compound	symmetry	functional	frequency of the lowest Γ-point optical mode (negative values denote imaginary frequencies) [cm⁻¹]
Co3Ni5Ge2Si2	P3m1	PET-OMat-S (machine-learned potential)	66.80
In3Na5O4	Pm	SevenNet-l3i5 (machine-learned potential)	-38.52